orthorhombic InNi₂La₂ [Pbam, #55], at the r2SCAN equilibrium geometry, lattice constants ordered c < a < b | r2SCAN+SOC + Boltzmann transport with a constant mean free path (remark: not checked against measurements) | transverse orbital magnetoresistance Δρ/ρ (averaged over three axes, with field times mean free path at 100 T nm) 5.4 % | transverse orbital magnetoresistance Δρ/ρ (averaged over three axes, with field times mean free path at 1000 T nm) 110 % | longitudinal orbital magnetoresistance Δρ/ρ (averaged over three axes, with field times mean free path at 100 T nm) 1.4 % | longitudinal orbital magnetoresistance Δρ/ρ (averaged over three axes, with field times mean free path at 1000 T nm) 17 %
cubic SnLu₃C [Pm3̄m, #221], r2SCAN-relaxed structure | LAK + Boltzmann transport with a constant mean free path (remark: not checked against measurements) | transverse orbital magnetoresistance Δρ/ρ (averaged over three axes, with field times mean free path at 100 T nm) 0.42 % | transverse orbital magnetoresistance Δρ/ρ (averaged over three axes, with field times mean free path at 1000 T nm) 16 % | longitudinal orbital magnetoresistance Δρ/ρ (averaged over three axes, with field times mean free path at 100 T nm) 0.067 % | longitudinal orbital magnetoresistance Δρ/ρ (averaged over three axes, with field times mean free path at 1000 T nm) 2.2 %
HfRuP [P-62m], r2SCAN structure | LAK + Boltzmann transport with a constant mean free path (remark: not checked against measurements) | transverse orbital magnetoresistance Δρ/ρ (averaged over three axes, with field times mean free path at 100 T nm) 2.4 % | transverse orbital magnetoresistance Δρ/ρ (averaged over three axes, with field times mean free path at 1000 T nm) 55 % | longitudinal orbital magnetoresistance Δρ/ρ (averaged over three axes, with field times mean free path at 100 T nm) 1.2 % | longitudinal orbital magnetoresistance Δρ/ρ (averaged over three axes, with field times mean free path at 1000 T nm) 25 %
orthorhombic Rh₃Li₂B₂ [Pbam, #55], at the r2SCAN equilibrium geometry, lattice constants ordered c < a < b | r2SCAN + Boltzmann transport with a constant mean free path (remark: not checked against measurements) | transverse orbital magnetoresistance Δρ/ρ (averaged over three axes, with field times mean free path at 100 T nm) 1.3 % | transverse orbital magnetoresistance Δρ/ρ (averaged over three axes, with field times mean free path at 1000 T nm) 34 % | longitudinal orbital magnetoresistance Δρ/ρ (averaged over three axes, with field times mean free path at 100 T nm) 0.34 % | longitudinal orbital magnetoresistance Δρ/ρ (averaged over three axes, with field times mean free path at 1000 T nm) 8.4 %
WNiP2 [P63/mmc], r2SCAN structure | HSE06 + Boltzmann transport with a constant mean free path (remark: not checked against measurements) | transverse orbital magnetoresistance Δρ/ρ (averaged over three axes, with field times mean free path at 100 T nm) 1.4 % | transverse orbital magnetoresistance Δρ/ρ (averaged over three axes, with field times mean free path at 1000 T nm) 71 % | longitudinal orbital magnetoresistance Δρ/ρ (averaged over three axes, with field times mean free path at 100 T nm) 0.68 % | longitudinal orbital magnetoresistance Δρ/ρ (averaged over three axes, with field times mean free path at 1000 T nm) 16 %
hexagonal CuBaSb [P6₃/mmc, #194], r2SCAN-relaxed structure | r2SCAN + Boltzmann transport with a constant mean free path (remark: not checked against measurements; without dispersion, so weakly bound layers or chains may lie too far apart; its Fermi surface is small, so slight doping could change this greatly; it has a gap, or nearly one, in some functional, so may be no metal) | transverse orbital magnetoresistance Δρ/ρ (averaged over three axes, with field times mean free path at 100 T nm) 3.8 % | transverse orbital magnetoresistance Δρ/ρ (averaged over three axes, with field times mean free path at 1000 T nm) 250 % | longitudinal orbital magnetoresistance Δρ/ρ (averaged over three axes, with field times mean free path at 100 T nm) 0.12 % | longitudinal orbital magnetoresistance Δρ/ρ (averaged over three axes, with field times mean free path at 1000 T nm) 1.8 %
cubic CdRuLa₄ [F4̄3m, #216], r2SCAN-relaxed structure | r2SCAN+SOC + Boltzmann transport with a constant mean free path (remark: not checked against measurements) | transverse orbital magnetoresistance Δρ/ρ (averaged over three axes, with field times mean free path at 100 T nm) 6.3 % | transverse orbital magnetoresistance Δρ/ρ (averaged over three axes, with field times mean free path at 1000 T nm) 130 % | longitudinal orbital magnetoresistance Δρ/ρ (averaged over three axes, with field times mean free path at 100 T nm) 3.2 % | longitudinal orbital magnetoresistance Δρ/ρ (averaged over three axes, with field times mean free path at 1000 T nm) 35 %
pyrite-type PdSb₂, r2SCAN-relaxed structure | r2SCAN+SOC + Boltzmann transport with a constant mean free path (remark: not checked against measurements) | transverse orbital magnetoresistance Δρ/ρ (averaged over three axes, with field times mean free path at 100 T nm) 3.6 % | transverse orbital magnetoresistance Δρ/ρ (averaged over three axes, with field times mean free path at 1000 T nm) 120 % | longitudinal orbital magnetoresistance Δρ/ρ (averaged over three axes, with field times mean free path at 100 T nm) 0.65 % | longitudinal orbital magnetoresistance Δρ/ρ (averaged over three axes, with field times mean free path at 1000 T nm) 7.7 %
cubic La₄As₃ [I4̄3d, #220], r2SCAN-relaxed structure | LAK + Boltzmann transport with a constant mean free path (remark: not checked against measurements; without dispersion, so weakly bound layers or chains may lie too far apart) | transverse orbital magnetoresistance Δρ/ρ (averaged over three axes, with field times mean free path at 100 T nm) 2.5 % | transverse orbital magnetoresistance Δρ/ρ (averaged over three axes, with field times mean free path at 1000 T nm) 68 % | longitudinal orbital magnetoresistance Δρ/ρ (averaged over three axes, with field times mean free path at 100 T nm) 1.5 % | longitudinal orbital magnetoresistance Δρ/ρ (averaged over three axes, with field times mean free path at 1000 T nm) 15 %
hexagonal Bi₂CuZr₆ [P6̄2m, #189], r2SCAN-relaxed structure | LAK + Boltzmann transport with a constant mean free path (remark: not checked against measurements) | transverse orbital magnetoresistance Δρ/ρ (averaged over three axes, with field times mean free path at 100 T nm) 0.94 % | transverse orbital magnetoresistance Δρ/ρ (averaged over three axes, with field times mean free path at 1000 T nm) 33 % | longitudinal orbital magnetoresistance Δρ/ρ (averaged over three axes, with field times mean free path at 100 T nm) 0.45 % | longitudinal orbital magnetoresistance Δρ/ρ (averaged over three axes, with field times mean free path at 1000 T nm) 16 %
α-Bi₂Pd, crystal structure from r²SCAN, cell edges b, c, a in order of increasing length | HSE06 + Boltzmann transport with a constant mean free path (remark: not checked against measurements) | transverse orbital magnetoresistance Δρ/ρ (averaged over three axes, with field times mean free path at 100 T nm) 3.5 % | transverse orbital magnetoresistance Δρ/ρ (averaged over three axes, with field times mean free path at 1000 T nm) 70 % | longitudinal orbital magnetoresistance Δρ/ρ (averaged over three axes, with field times mean free path at 100 T nm) 1.8 % | longitudinal orbital magnetoresistance Δρ/ρ (averaged over three axes, with field times mean free path at 1000 T nm) 33 %
hexagonal AlNb₄C₃ [P6₃/mmc, #194], r2SCAN-relaxed structure | r2SCAN + Boltzmann transport with a constant mean free path (remark: not checked against measurements) | transverse orbital magnetoresistance Δρ/ρ (averaged over three axes, with field times mean free path at 100 T nm) 1.7 % | transverse orbital magnetoresistance Δρ/ρ (averaged over three axes, with field times mean free path at 1000 T nm) 45 % | longitudinal orbital magnetoresistance Δρ/ρ (averaged over three axes, with field times mean free path at 100 T nm) 0.78 % | longitudinal orbital magnetoresistance Δρ/ρ (averaged over three axes, with field times mean free path at 1000 T nm) 9.9 %
orthorhombic CuS [Cmcm, #63], crystal structure from r²SCAN, cell edges a, b, c in order of increasing length | LAK + Boltzmann transport with a constant mean free path (remark: not checked against measurements) | transverse orbital magnetoresistance Δρ/ρ (averaged over three axes, with field times mean free path at 100 T nm) 0.84 % | transverse orbital magnetoresistance Δρ/ρ (averaged over three axes, with field times mean free path at 1000 T nm) 29 % | longitudinal orbital magnetoresistance Δρ/ρ (averaged over three axes, with field times mean free path at 100 T nm) 0.59 % | longitudinal orbital magnetoresistance Δρ/ρ (averaged over three axes, with field times mean free path at 1000 T nm) 6.5 %
Nb₂CAs MAX phase [P6₃/mmc, #194], r2SCAN-relaxed structure | r2SCAN + Boltzmann transport with a constant mean free path (remark: not checked against measurements) | transverse orbital magnetoresistance Δρ/ρ (averaged over three axes, with field times mean free path at 100 T nm) 0.76 % | transverse orbital magnetoresistance Δρ/ρ (averaged over three axes, with field times mean free path at 1000 T nm) 27 % | longitudinal orbital magnetoresistance Δρ/ρ (averaged over three axes, with field times mean free path at 100 T nm) 0.48 % | longitudinal orbital magnetoresistance Δρ/ρ (averaged over three axes, with field times mean free path at 1000 T nm) 14 %
orthorhombic Au₃Zr [Pmmn, #59], r2SCAN-relaxed structure, a < c < b | r2SCAN + Boltzmann transport with a constant mean free path (remark: not checked against measurements) | transverse orbital magnetoresistance Δρ/ρ (averaged over three axes, with field times mean free path at 100 T nm) 1.9 % | transverse orbital magnetoresistance Δρ/ρ (averaged over three axes, with field times mean free path at 1000 T nm) 42 % | longitudinal orbital magnetoresistance Δρ/ρ (averaged over three axes, with field times mean free path at 100 T nm) 1.1 % | longitudinal orbital magnetoresistance Δρ/ρ (averaged over three axes, with field times mean free path at 1000 T nm) 17 %
tetragonal Ru₂MgSc₃ [P4/mmm, #123], r2SCAN-relaxed structure | HSE06 + Boltzmann transport with a constant mean free path (remark: not checked against measurements) | transverse orbital magnetoresistance Δρ/ρ (averaged over three axes, with field times mean free path at 100 T nm) 1.4 % | transverse orbital magnetoresistance Δρ/ρ (averaged over three axes, with field times mean free path at 1000 T nm) 30 % | longitudinal orbital magnetoresistance Δρ/ρ (averaged over three axes, with field times mean free path at 100 T nm) 0.22 % | longitudinal orbital magnetoresistance Δρ/ρ (averaged over three axes, with field times mean free path at 1000 T nm) 5.1 %
Pd3Pb2Se2 [R-3m], r2SCAN structure | r2SCAN + Boltzmann transport with a constant mean free path (remark: not checked against measurements) | transverse orbital magnetoresistance Δρ/ρ (averaged over three axes, with field times mean free path at 100 T nm) 2.9 % | transverse orbital magnetoresistance Δρ/ρ (averaged over three axes, with field times mean free path at 1000 T nm) 90 % | longitudinal orbital magnetoresistance Δρ/ρ (averaged over three axes, with field times mean free path at 100 T nm) 1.4 % | longitudinal orbital magnetoresistance Δρ/ρ (averaged over three axes, with field times mean free path at 1000 T nm) 22 %
orthorhombic Pd₂YGe [Pnma, #62], DFT structure at the r2SCAN level, a axis longest and c shortest | LAK + Boltzmann transport with a constant mean free path (remark: not checked against measurements) | transverse orbital magnetoresistance Δρ/ρ (averaged over three axes, with field times mean free path at 100 T nm) 2.3 % | transverse orbital magnetoresistance Δρ/ρ (averaged over three axes, with field times mean free path at 1000 T nm) 66 % | longitudinal orbital magnetoresistance Δρ/ρ (averaged over three axes, with field times mean free path at 100 T nm) 0.88 % | longitudinal orbital magnetoresistance Δρ/ρ (averaged over three axes, with field times mean free path at 1000 T nm) 16 %
orthorhombic SnNiLa [Pnma, #62], crystal structure from r²SCAN, cell edges b, c, a in order of increasing length | HSE06 + Boltzmann transport with a constant mean free path (remark: not checked against measurements) | transverse orbital magnetoresistance Δρ/ρ (averaged over three axes, with field times mean free path at 100 T nm) 2.3 % | transverse orbital magnetoresistance Δρ/ρ (averaged over three axes, with field times mean free path at 1000 T nm) 55 % | longitudinal orbital magnetoresistance Δρ/ρ (averaged over three axes, with field times mean free path at 100 T nm) 1.4 % | longitudinal orbital magnetoresistance Δρ/ρ (averaged over three axes, with field times mean free path at 1000 T nm) 23 %
orthorhombic Cd₇Sc [Cmcm, #63], r2SCAN-relaxed structure, a < c < b | PBEsol + Boltzmann transport with a constant mean free path (remark: not checked against measurements) | transverse orbital magnetoresistance Δρ/ρ (averaged over three axes, with field times mean free path at 100 T nm) 4.4 % | transverse orbital magnetoresistance Δρ/ρ (averaged over three axes, with field times mean free path at 1000 T nm) 86 % | longitudinal orbital magnetoresistance Δρ/ρ (averaged over three axes, with field times mean free path at 100 T nm) 2.4 % | longitudinal orbital magnetoresistance Δρ/ρ (averaged over three axes, with field times mean free path at 1000 T nm) 36 %
orthorhombic IrY₃ [Pnma, #62], at the r2SCAN equilibrium geometry, lattice constants ordered c < a < b | PBEsol + Boltzmann transport with a constant mean free path (remark: not checked against measurements) | transverse orbital magnetoresistance Δρ/ρ (averaged over three axes, with field times mean free path at 100 T nm) 4.7 % | transverse orbital magnetoresistance Δρ/ρ (averaged over three axes, with field times mean free path at 1000 T nm) 100 % | longitudinal orbital magnetoresistance Δρ/ρ (averaged over three axes, with field times mean free path at 100 T nm) 2.0 % | longitudinal orbital magnetoresistance Δρ/ρ (averaged over three axes, with field times mean free path at 1000 T nm) 30 %
cubic GaPtLi₂ [F4̄3m, #216], r2SCAN-relaxed structure | HSE06 + Boltzmann transport with a constant mean free path (remark: not checked against measurements) | transverse orbital magnetoresistance Δρ/ρ (averaged over three axes, with field times mean free path at 100 T nm) 0.36 % | transverse orbital magnetoresistance Δρ/ρ (averaged over three axes, with field times mean free path at 1000 T nm) 16 % | longitudinal orbital magnetoresistance Δρ/ρ (averaged over three axes, with field times mean free path at 100 T nm) 0.20 % | longitudinal orbital magnetoresistance Δρ/ρ (averaged over three axes, with field times mean free path at 1000 T nm) 6.9 %
monoclinic BaSb₂ [P2₁/m, #11], after r2SCAN structural relaxation, unit cell with b < a < c | PBEsol + Boltzmann transport with a constant mean free path (remark: not checked against measurements; without dispersion, so weakly bound layers or chains may lie too far apart) | transverse orbital magnetoresistance Δρ/ρ (averaged over three axes, with field times mean free path at 100 T nm) 4.4 % | transverse orbital magnetoresistance Δρ/ρ (averaged over three axes, with field times mean free path at 1000 T nm) 120 % | longitudinal orbital magnetoresistance Δρ/ρ (averaged over three axes, with field times mean free path at 100 T nm) 1.5 % | longitudinal orbital magnetoresistance Δρ/ρ (averaged over three axes, with field times mean free path at 1000 T nm) 18 %
cubic InRhLi₂ [F4̄3m, #216], r2SCAN-relaxed structure | r2SCAN + Boltzmann transport with a constant mean free path (remark: not checked against measurements) | transverse orbital magnetoresistance Δρ/ρ (averaged over three axes, with field times mean free path at 100 T nm) 0.60 % | transverse orbital magnetoresistance Δρ/ρ (averaged over three axes, with field times mean free path at 1000 T nm) 21 % | longitudinal orbital magnetoresistance Δρ/ρ (averaged over three axes, with field times mean free path at 100 T nm) 0.21 % | longitudinal orbital magnetoresistance Δρ/ρ (averaged over three axes, with field times mean free path at 1000 T nm) 5.3 %